Calculated properties

gaseous MoCl2(OiPr)3 | PBE0-D3(BJ) | r_min(Mo–Cl), centre to ligand: 2.328 angstrom | r_max(Mo–Cl), central atom to ligand: 2.404 angstrom | r_min(Mo–O), centre to ligand: 1.819 angstrom | r_max(Mo–O), central atom to ligand: 1.843 angstrom | q(Mo) of the central atom, IAO: 1.58 e | Bader partial charge on the Mo centre: 2.44 e
amorphous In-Ga-Zn-O (In:Ga:Zn = 2:3:1), O atom (bonded to 3 Ga at 1.84 to 1.89 Å), quenched sample no. 1, free of defects | LAK on r²SCAN geometries (remark: such values missed their lab check; a learned potential made the glass) | ¹⁷O quadrupole coupling constant (C_Q): 5.04 MHz
single Cs atom on freestanding pristine monolayer HfS2 in the 1T phase | HSE06+rVV10 on r²SCAN+rVV10 geometries (remark: the same calculation in r2SCAN+rVV10 missed its lab check) | binding energy at the most stable site, relative to the free atom (positive = bound): 2.89 eV
4H-SiC(0001), with one OH on each top Si atom, reaction O-H* + Ru(tmm)(CO)3 → O-Ru(CO)3(tmm·H)* (Ru(tmm)(CO)3 = tricarbonyl(trimethylenemethane)ruthenium), 0.98 nm² cell | HSE06-D3(BJ)//r²SCAN+rVV10 (remark: r2SCAN+rVV10 missed its lab check on barriers; on the hexagonally stacked one of this polytype's two terraces) | activation barrier from the adsorbed state: 2.00 eV | ΔE‡ relative to the separated reactants: 1.50 eV
Gd-doped polar orthorhombic ZrO2 (Pca2₁) with Gd on 12.5% of cation sites and charge-compensating vacancies on 3.12% of O sites, stress-free, Zr28Gd4O62 SQS supercell, one configuration | r²SCAN+rVV10 (remark: not checked against measurements; a more distorted form of the stress-free polar phase is lower) | ⟨ε∞⟩: 4.88
gaseous WO(NH2)2⁻, doublet, anion of: diamidooxotungsten | ωB97X-D3(BJ) | ZPVE: 1.367 eV | lowest harmonic wavenumber ν̃_min: 104 cm⁻¹ | maximum harmonic vibrational wavenumber: 3637 cm⁻¹
tetragonal Ti2CN (I41/amd, No. 141), copper incorporated on the nitrogen sublattice, chemically ordered alloy | optB86b-vdW on r²SCAN geometries (remark: not checked against measurements) | Cu impurity formation energy, referenced to bulk Cu and N2: 5.78 eV
amorphous In-Ga-Zn-O (In:Ga:Zn = 3:1:2), In atom (bonded to 6 O; to 5 O without the defect; 2.68 Å from the defect) at interstitial H (charge -1; as a hydroxyl; nearest metals Zn at 2.4 Å, Zn at 2.4 Å, In at 2.6 Å, In at 2.7 Å and In at 2.9 Å) | r²SCAN (remark: not checked against measurements; a learned potential made the glass; the structure isn't a minimum in HSE06; it may ionize in a larger cell; metals trap two of the electrons, and in HSE06 such forms are almost never as stable as charge +1; includes a lasting rearrangement of the glass; without the cell's charged background, about 0.2 eV higher per unit of positive charge; with the core hole its sign may differ) | initial-state contribution to the In 1s binding energy shift from the average over In atoms in the defect-free film: -0.05 eV | In 1s binding energy shift in the initial-state approximation, relative to the same atom without the defect: -0.34 eV
amorphous HfO2 with 6.7 OH/nm², reaction O-H* + HfCl4 → O-HfCl3* + HCl at a full inhibitor layer of (dimethylamino)trimethylsilane (bound by SiMe3(NMe2) + H* → SiC3H9* + C2H7N; 2.5 per nm²), A = 1.19 nm² per cell | optB88-vdW//r²SCAN+rVV10 (remark: not checked against measurements; one patch of a glass that a learned potential made) | ΔE‡ relative to the separated reactants: -0.25 eV | activation barrier from the adsorbed state: 0.88 eV | ΔETS = ETS(with inhibitor) − ETS(without inhibitor), best site on each surface: 1.24 eV | reaction energy to the adsorbed products, relative to the separated reactants: -0.50 eV | reaction energy including product desorption, relative to the separated reactants: -0.32 eV
CuAu-I ordered InGaAs2 (P-4m2), C on As's site, an ordered alloy, in its lowest form at each charge | r²SCAN (remark: not checked against measurements) | min eig(Pij), elastic dipole tensor, q = -1, EF − E_VBM = 0 (positive for expansion): -13.7 eV | middle principal elastic dipole moment at charge -1, Fermi level at VBM (sign convention: positive expands the crystal): -11.5 eV | most positive principal value of the elastic dipole tensor for charge state -1, Fermi level pinned at the VBM (positive for an expansive defect): -10.2 eV
the reaction SiHN(CH3)2* → SiN(CH3)2* + H* on Si-terminated ZrSi2(021) (axes c < a < b) | rev-vdW-DF2 (remark: not checked against measurements) | ΔE of reaction with adsorbates at infinite separation: -0.66 eV
gaseous HfHF2, name: difluorohydridohafnium | binary-encounter-Bethe (BEB) theory on Hartree-Fock orbitals with an ωB97M-V threshold (remark: not checked against measurements; Hartree-Fock's electronic state may differ from DFT's) | electron-impact TICS at 70 eV: 6.17 Å² | electron-impact TICS at 100 eV: 6.27 Å² | electron-impact TICS at 200 eV: 5.38 Å² | electron-impact TICS at 500 eV: 3.41 Å² | electron-impact TICS at 1000 eV: 2.14 Å²
α-cristobalite SiO2(101) with 4.9 single silanols per nm², C atom (bonded to H, 2 C and Mg; one of 7 alike) of intact adsorbed MgCp2, coverage 0.61 per nm² | HSE06 ΔSCF on r²SCAN+rVV10 geometries (remark: not checked against measurements; partly dissociated, with a bond stretched by over 18%) | ΔEB(C 1s) relative to C bound to H, 2 C and Mg in the free Mg(C5H5)2 molecule: -0.49 eV
organosilicate glass (SiCOH) with CH2 as a quarter of its bridges (modelled as Si32C16O48H32), one NH3 molecule, at one cell's bottleneck, centred 0.84 Å from the nearest atom of the undisturbed glass, closest contact H to H 1.97 Å | r²SCAN on r²SCAN+rVV10 geometries (remark: not checked against measurements; the glass is a bond-switching model; what the saddle joins is unconfirmed; a lower path may be missing; the top is approximate, as no saddle converged) | percolation barrier for permeation through the glass, measured from the free gas: 0.97 eV | diffusion barrier (highest point on the lowest-barrier path through the glass, relative to the lowest-energy site): 1.27 eV
amorphous WO3 with 4.1 OH/nm² (model of the native oxide on W), reaction Mo(C6H6)2 → Mo(C6H6)* + C6H6, A = 1.46 nm² per cell | rev-vdW-DF2//r²SCAN+rVV10 (remark: r2SCAN+rVV10 missed its lab check on barriers; a lower path may exist; an electron probably moves on adsorption; from a constrained structure, not a true saddle; may be too low, as electrons probably enter the slab's coarsely sampled conduction band; one patch of a glass that a learned potential made; the adsorbed molecule is an ion) | activation barrier from the adsorbed state: 1.06 eV
an isolated pair of neutral Te and Pb atoms, lowest electronic state found, relative to the separate atoms | scalar-relativistic MP2 (remark: not checked against measurements; lacks spin-orbit coupling, which matters here) | interatomic potential energy U(r) at r = 1.2 Å: 153.9 eV | interatomic potential energy U(r) at r = 1.3 Å: 99.97 eV | interatomic potential energy U(r) at r = 1.4 Å: 65.30 eV | interatomic potential energy U(r) at r = 1.5 Å: 42.54 eV | interatomic potential energy U(r) at r = 1.6 Å: 27.29 eV | interatomic potential energy U(r) at r = 1.8 Å: 9.806 eV